Calculated properties

beta-Si3N4 (P63/m), (0001) surface, 5.9 Å film
functional: HSEsol
ionization potential (IP): 7.05 eV

palladium monosilicide (PdSi) (Pmmn), (001)-oriented surface, 20.0 Å film
functional: r2SCAN+rVV10
electronic density of states near the Fermi level (within about 0.2 eV): 0.191 states/eV per atom

HZO (HfZrO4) (P-421m), (001)-oriented surface, 19.3 Å film
functional: PBEsol
surface energy: 1.81 J/m2

orthorhombic cobalt monophosphide
functional: PBEsol
electronic density of states near the Fermi level (within about 0.2 eV): 0.503 states/eV per atom

Cd6S3SeTe2 (P3m1), neutral S-site vacancy (VS) (site 3 of 3), 36-atom cell, from the pure elements
functional: PET-OMat-S (machine-learned potential)
formation energy: 2.44 eV

Bi2SSb2Se3Te2 (Cm)
functional: PBE+D3(BJ)
ΔE_mix vs. Cm Bi2Sb2Se3Te3 and Cm Bi2Sb2Se3S3: 9.705 meV atom⁻¹

lanthanum aluminate (LaAlO3) (I4/mcm), (100)-oriented surface, 8.1 Å film
functional: WC
remark: doubtful: it includes the strain energy of another functional's geometry
surface energy: 1.60 J/m2

1T-hafnium diselenide, 2D sheet, 2 layers
functional: r2SCAN
electron affinity (EA): 5.03 eV